The (0001) surface of SrTbIr4 (R-3m) was studied in DFT (r2SCAN), where its work function equals 2.51 eV.